Computed values

HSE06 (partly with r²SCAN force constants) + T-matrix run on zinc-blende GaP (F-43m), interstitial Al, charge +1 (remark: not checked against measurements; the defect's scattering is probably a little low; a charged defect's resonance can depend on the cell's size) finished: lowest resonance frequency in phonon scattering from the phase shifts, including broad resonances = 2.0 THz
r²SCAN with a full core hole run on amorphous In-Ga-Zn oxide (In:Ga:Zn = 2:1:2), O atom (of a hydroxyl; neighbours Zn at 2.03 Å (which has 4 O), In at 2.15 Å (6 O), In at 2.29 Å (6 O); H at 1.011 Å; 1.01 Å from the defect) at interstitial H (charge +1; as a hydroxyl; nearest metals In at 2.6 Å, Zn at 2.7 Å, In at 2.7 Å, Ga at 2.7 Å and In at 3.0 Å), 1 eV broadening, energy scale calibrated to ZnO's measured peak (remark: such values missed their lab check; a learned potential made the glass) finished: O K-edge absorption threshold (taken at a cross-section of 0.25 Mb) = 533.59 eV, O K-edge XAS centroid (528–548 eV) = 539.36 eV, O K-edge XAS peak position (1st of 2 peaks) = 535.7 eV, O K-edge NEXAFS peak energy (2nd peak out of 2) = 539.6 eV
HSE06+rVV10 on r²SCAN+rVV10 geometries run on single Cr atom on suspended 1H-MoS₂ monolayer with a nearest opposite-face pair of S vacancies at 6% biaxial tension (remark: the same calculation in r2SCAN+rVV10 missed its lab check) finished: E_ads at the most favorable site, referenced to the isolated atom, positive for binding = 3.85 eV, transition-state energy relative to the isolated atom, for passage through the sheet = -3.21 eV, energy of the lowest-energy site referenced to the adatom on the pristine sheet = -1.54 eV, transition-state energy for passing through the sheet, relative to an adatom on the pristine sheet = -0.90 eV
LAK on r²SCAN geometries run on Ga₂O₃ with an amorphous structure, O atom (bonded to 3 Ga; 2.39 Å from the defect) at an O vacancy (charge +2; the missing O was bonded to 3 Ga; nearest metals Ga at 1.9 Å, Ga at 2.2 Å, Ga at 2.9 Å, Ga at 3.0 Å and Ga at 3.2 Å) (remark: such values missed their lab check; a learned potential made the glass; includes a lasting rearrangement of the glass) finished: ¹⁷O quadrupolar coupling constant C_Q = 6.43 MHz
G0W0@ωB97X-D3(BJ)//ωB97X-D3(BJ) run on gaseous SnMe3(NiPr2), name: (diisopropylamido)trimethyltin (remark: not checked against measurements) finished: electron binding energy of occupied level 2, numbered downward from the highest with degenerate levels taken together = 10.1 eV, electron binding energy of occupied level 3, numbered downward from the highest with degenerate levels taken together = 10.3 eV, electron binding energy of occupied level 4, numbered downward from the highest with degenerate levels taken together = 11.5 eV, electron binding energy of occupied level 5, numbered downward from the highest with degenerate levels taken together = 11.9 eV, electron binding energy of occupied level 6, numbered downward from the highest with degenerate levels taken together = 12.4 eV, electron binding energy of occupied level 7, numbered downward from the highest with degenerate levels taken together = 12.7 eV
HSE06 on r²SCAN+rVV10 geometries run on ZrSSe (Se-Zr-S from the bottom) on PtSe₂ bilayer in AbC BcA stacking, anion positions in capital letters, lowest plane first, strained to remove the lattice mismatch (remark: not checked against measurements) finished: energy of the valence band top at the Gamma point measured from the vacuum level above = -6.087 eV, contribution of layer 1 from the bottom to the valence band maximum = 98 %, contribution of layer 2 from the bottom to the valence band maximum = 2 %, conduction band minimum at M relative to the top vacuum level = -4.999 eV, contribution of layer 1 from the bottom to the conduction band minimum = 0.00 %, contribution of layer 2 from the bottom to the conduction band minimum = 100 %
ωB97X-D3(BJ) run on reactant complex of the gas-phase oxygen transfer NbCp(CO)3 + N2O → NbOCp(CO)3 + N2, spin multiplicity 1 finished: entropy change from the isolated reactants at 298 K and 1 bar = -159.2 J/(mol K), Nb–N bond length (additional bond between the reactants) = 2.17 Å, Nb–N Mayer BO (additional inter-reactant bond) = 0.86, Σq_Hirshfeld (atoms of reactant 1) = 0.68 e
transition-state theory with Eckart tunneling on PBE0-D3(BJ)//ωB97X-D3(BJ) run on the gas-phase oxidative addition Ru(acac)2(CO) + HI → RuH(acac)2I(CO), acac: acetylacetonate (remark: the same calculation in ωB97M-V missed its lab check on rates; may be far slower at low pressure) finished: base-10 logarithm of the limiting high-pressure rate constant k_∞ in cm³ molecule⁻¹ s⁻¹ at 100 °C = -15.9, base-10 logarithm of the limiting high-pressure rate constant k_∞ in cm³ molecule⁻¹ s⁻¹ at 200 °C = -15.5, base-10 logarithm of the limiting high-pressure rate constant k_∞ in cm³ molecule⁻¹ s⁻¹ at 300 °C = -15.2, base-10 logarithm of the limiting high-pressure rate constant k_∞ in cm³ molecule⁻¹ s⁻¹ at 400 °C = -14.9
DD-r²SCAN run on diamond-cubic Ge (Fd-3m), N on Ge's site next to Sn on Ge's site, net spin 0 μB at charge +1 and 1 μB at charge 0 (remark: depends on the cell's size; such values missed their lab check) finished: free-to-bound emission linewidth at 0 K (electron capture in charge state +1) = 0.05 eV, emission bandwidth at 0 K for hole capture by a center of charge 0 = 0.06 eV
PBEsol ΔSCF on r²SCAN+rVV10 geometries run on fluorinated monoclinic HfO₂(-111) surface (18.3 F/nm²), Si atom (bonded to O and 3 C) of intact adsorbed SiMe3(OMe), coverage 0.76 × 10¹⁴ cm⁻² (remark: its lab check passed, but had no case like this; the surface is metastable, as it has a lower form; a bond of the surface opens) finished: E_B(Si 2p3/2) (adsorbate-free surface E_vac = 0, calibrated to one experimental line) = 108.02 eV
r²SCAN on HSE06 geometries run on carbon (Fd-3m, no. 227), Tc_C defect, charge +1, spin 1, about Td symmetry, nucleus: C with 4 C at 1.54 to 1.56 Å, 2.96 Å from the atom with the most spin, mean of 12 alike (remark: in a test radical the isotropic part was over 25% off the all-electron value) finished: isotropic ¹³C hyperfine coupling constant = -1.08 MHz, dipolar ¹³C hyperfine coupling constant T (A∥ = a_iso + 2T) = 0.69 MHz
r²SCAN run on amorphous Ga-Zn oxide (Ga:Zn = 1:1), Zn atom (bonded to 4 O; 3.38 Å from the defect) at an O vacancy holding two H (charge +2; as one H on metal and a hydroxyl; the missing O was bonded to 2 Ga and 1 Zn; nearest metals Ga at 1.8 Å, Zn at 2.2 Å, Ga at 2.9 Å, Zn at 3.1 Å and Ga at 3.2 Å) (remark: such values missed their lab check; a learned potential made the glass) finished: ⁶⁷Zn NMR quadrupolar coupling parameter C_Q = -13.9 MHz, EFG tensor asymmetry = 0.54
r²SCAN on HSE06 geometries run on α-Al2O3 (R-3c), interstitial Ir, charge +2, spin 1/2, about Ci symmetry, nucleus: O with 4 Al at 1.88 to 2.08 Å and 1 Ir at 2.22 Å, 2.22 Å from the atom with the most spin, mean of 2 alike (remark: in a test radical the isotropic part was over 25% off the all-electron value) finished: Fermi contact hyperfine coupling a_iso of ¹⁷O = -126 MHz, electron–nuclear dipolar coupling constant T for ¹⁷O (A∥ = A_iso + 2T) = -26.4 MHz
r²SCAN with a full core hole run on a-In–Ga–Zn–O with cation ratio In:Ga:Zn = 2:3:1, O atom (neighbours Ga at 1.82 Å (which has 3 O), Zn at 1.97 Å (4 O), In at 2.26 Å (6 O); 1.74 Å from the defect) at an O vacancy (charge 0; the missing O was bonded to 1 In, 1 Ga and 1 Zn; nearest metals Ga at 1.4 Å, Zn at 2.0 Å, In at 2.0 Å, In at 3.3 Å and Zn at 3.4 Å), 1 eV line broadening, absolute energy scale set by the measured peak of ZnO (remark: not checked against measurements; a learned potential made the glass) finished: O K-edge absorption cross section at the 1st of 3 peaks = 0.98 Mb, cross section at the 2nd of 3 maxima in the O K-edge NEXAFS = 0.77 Mb, absolute height of the 3rd of 3 oxygen K-edge absorption peaks = 0.59 Mb
r²SCAN+rVV10 run on amorphous InGaZnO4 with 6.9 OH per nm², reaction OH* + aniline → NHPh* + H2O (surface group's replacement), 1.16 nm² cell (remark: not checked against measurements; a higher saddle may lie on the way; one patch of a glass that a learned potential made; the barrier may be largely the molecule's release from another site) finished: E(TS) − E(adsorbed reactants) = 0.74 eV, barrier height measured from the separated reactants = -0.58 eV, ΔE‡_rev (adsorbed products → TS) = 0.32 eV
G0W0@ωB97X-D3(BJ)//ωB97X-D3(BJ) run on gaseous Y(iPr)Cl2, name: dichloro(isopropyl)yttrium (remark: not checked against measurements) finished: electron binding energy of occupied level 1, numbered downward from the highest with degenerate levels taken together = 8.6 eV, electron binding energy of occupied level 2, numbered downward from the highest with degenerate levels taken together = 11.2 eV, electron binding energy of occupied level 3, numbered downward from the highest with degenerate levels taken together = 11.4 eV, electron binding energy of occupied level 4, numbered downward from the highest with degenerate levels taken together = 11.7 eV, electron binding energy of occupied level 5, numbered downward from the highest with degenerate levels taken together = 12.1 eV, electron binding energy of occupied level 6, numbered downward from the highest with degenerate levels taken together = 12.8 eV
r²SCAN+rVV10 run on initially unpassivated palladium (111) surface with bromine adsorbed to an areal density of 15.3 atoms/nm², periodic surface cell, 0.79 nm² in area (remark: a rebuilt layer, which a real surface needn't reach; its electronic state is in doubt; r2SCAN+rVV10's magnetism here may be an artefact) finished: N_broken (back bonds, per cell) = 30
binary-encounter-Bethe (BEB) theory on G0W0 levels//ωB97X-D3(BJ) run on gaseous MoO2F, name: fluorodioxomolybdenum (remark: not checked against measurements) finished: peak total electron-impact ionisation cross-section = 8.53 Å², incident electron energy at maximum ionization cross section = 98 eV
r²SCAN+rVV10 + harmonic transition-state theory on rescaled r²SCAN geometries and vibrations run on Ni2Si (Pnma), Br migration by the interstitial mechanism, at rest Br takes a site of Si and pushes that atom out, in the fastest direction, along [001], under 1 bar of Br2, as if the solution stayed dilute and no compound formed (remark: not checked against measurements; the whole cell distorts with the interstitial, so it may depend much on the cell's size; the small cell strains the interstitial, raising its energy; the small cell strains the saddle, raising its energy; the whole cell distorts at a saddle, so it may depend much on the cell's size; one saddle of the network is mostly a move of host atoms, with an assumed prefactor; an unconverged hop may be higher; a lower path may have been missed) finished: base-10 logarithm of the permeability in atoms per meter per second at 100 °C = -96.8, base-10 logarithm of the permeability in atoms per meter per second at 400 °C = -45.9, base-10 logarithm of the permeability in atoms per meter per second at 800 °C = -22.3
r²SCAN molecular dynamics run on surface obtained by adding 18.2 Cl atoms per nm² to bare Cu(111), recoil ejection of Cl from the surface, 0.66 nm² slab at 0 K, outermost Cl with 2 bonds to substrate Cu, launched at 4.337 eV along the outward normal, single run finished: ΔPE at 10.64 fs = 0.66 eV, ΔPE at 23.57 fs = 1.72 eV, ΔPE at 39.36 fs = 2.51 eV, ΔPE at 58.95 fs = 2.96 eV, ΔPE at 78.18 fs = 3.12 eV
HISS run on diamond cubic Si (Fd-3m), Ge on Si's site next to interstitial Si, net spin 1 μB at charge +1 and 0 μB at charge 0, in a metastable form at charge +1 (remark: it has rearranged away from the named sites; one charge is never the lowest (negative U); such values missed their lab check) finished: reorganisation energy λ for q = +1, starting at the q = 0 equilibrium geometry = 0.28 eV, Huang–Rhys factor S for relaxation in charge state +1 from the geometry of charge state 0 = 24, effective phonon energy at charge +1, +1/0 configuration coordinate = 11 meV, reorganisation energy λ for q = 0, starting at the q = +1 equilibrium geometry = 0.33 eV, Huang–Rhys factor S for relaxation in charge state 0 from the geometry of charge state +1 = 22, effective phonon energy at charge 0, +1/0 configuration coordinate = 15 meV
ωB97M-V/SMD//B3LYP-D4 with no outer waters run on aqueous [Mg(C10H12N2O8)(H2O)]²⁻, distorted octahedral, singlet, ligand bound by 2 amine N and 3 carboxyl O; ligand, in any protonation state: ethylenediaminetetraacetate finished: Wiberg bond order, Mg–carboxyl O (minimum) = 0.10, highest Mg–O(carboxyl) Wiberg bond order = 0.11, minimum ligand amine N–Mg bond order (Wiberg) = 0.06, largest Mg–N(amine) Wiberg bond index of the ligand = 0.07, Mg–OH2 Wiberg bond index = 0.10
r²SCAN run on a Si vacancy near the interface of Si2N2O on Si(001), 0.9 Å into the Si from interface 1, at a site bonded to 2 N + 2 Si (remark: one site in one model; shallow levels aren't counted; a nearby site is lower; a lower state of another sort isn't counted; includes a wider rearrangement of the stack; the carrier is trapped on other atoms nearby; its rebonding leaves an atom further out short of a bond) finished: charge state of lowest formation energy with E_F at the silicon valence band edge = 1 e, q at E_F = E_CBM of Si = -1 e
r²SCAN on HSE06 geometries run on hafnium silicate (I4₁/amd, no. 141), (Y_Hf + Hᵢ) complex, charge -1, spin 1/2, about C1 symmetry, nucleus: Hf with 8 O at 2.09 to 2.33 Å, 4.07 Å from the atom with the most spin (remark: this charge is never the stable one) finished: ∫(ρ↑ − ρ↓) dV over the atom's Voronoi cell = 0.011 electrons
B3LYP-D4/C-PCM run on second transition state in the aqueous cleavage of the Si-O bond of Si(CH3)2(OH)-OH (a cluster model of a low-k organosilicate) by OH⁻, 3 further explicit waters, etchant at 1 mol/L, associative path; at this point: Si-O breaks finished: d(Si–O) for the bond to the leaving group = 2.324 Å, imaginary frequency (absolute value) = 158 1/cm
rev-vdW-DF2 run on bilayer of GaSe-type Ga2SSe (S-Ga-Ga-Se from the bottom) on GaSe in AbbA CaaC stacking, anion positions in capital letters, lowest plane first, strained to remove the lattice mismatch (remark: not checked against measurements; sensitive to the choice of valence shells) finished: total energy minus that of the AbbA BccB stacking sequence = 2.75 meV per unit cell, perpendicular distance between facing atomic planes of neighbouring layers = 3.176 Å
RPBE//rev-vdW-DF2 run on reaction Pt(CH3)3(Cp)* → Pt(CH3)2(Cp)* + CH3* on Pt(111) (remark: the reactant is unbound in this method, so this means little) finished: activation energy (E_a) relative to the adsorbed reactant state = 1.48 eV
RPBE//rev-vdW-DF2 run on elementary step AlH₃I* → AlH₃* + I* on the Al/Cu-terminated η2-CuAl(001) surface, with cell axes ordered b < c < a (remark: this method puts whole depositions too far uphill) finished: ΔE of reaction with adsorbates at infinite separation = 0.12 eV
r²SCAN+rVV10 run on tetragonal P42/nmc Hf₀.₅Zr₀.₅O₂ co-doped with Y on 6.25% of cation sites and H on 3.12% of anion sites, fully relaxed, single Hf₁₅Zr₁₅Y₂O₆₂H₂ SQS finished: effective coordination number around Y = 7.6, mean bond distance of Y to its bonded neighbours = 2.294 Å, effective coordination number around Hf = 6.4, mean bond distance of Hf to its bonded neighbours = 2.131 Å, effective coordination number around Zr = 6.9, mean bond distance of Zr to its bonded neighbours = 2.157 Å
r²SCAN+rVV10 run on clean Ag(111), Cl atom (bonded to 3 Ag of the surface) of the adsorbed product of the step MoO2Cl2 → MoO2Cl* + Cl*, coverage 0.87 × 10¹⁴ cm⁻² (remark: the product may have lower forms) finished: closest Cl–Ag contact distance to the surface = 2.61 Å, maximum Cl–Ag bond distance to the substrate = 2.64 Å, height above the topmost non-hydrogen atom of the adsorbate-free surface = 2.0 Å
r²SCAN on HSE06 geometries run on HfZrO4 (Pc), C on O's site next to Sr on Hf's site, polar orthorhombic phase, Hf and Zr in alternate (001) planes, charge -1, spin 1/2, on the O site with 2 Hf and 1 Zr at a mean 2.11 Å, about C1 symmetry, nucleus: O with 2 Zr at 2.05 to 2.18 Å and 1 Hf at 2.12 Å, 2.83 Å from the atom with the most spin (remark: in a test radical the isotropic part was over 25% off the all-electron value) finished: Fermi contact hyperfine coupling a_iso of ¹⁷O = -14.5 MHz, electron–nuclear dipolar coupling constant T for ¹⁷O (A∥ = A_iso + 2T) = -3.93 MHz
PBEsol on rescaled r²SCAN geometries run on niobium disilicide (P6₂22, no. 180), free-standing [10-10] nanowire (d = 0.82 nm), 30 atoms per unit cell, composition Nb₁₀Si₂₀ (remark: its moments gain little, and may vanish with more k-points) finished: density of states at the Fermi level = 0.976 states/(eV atom)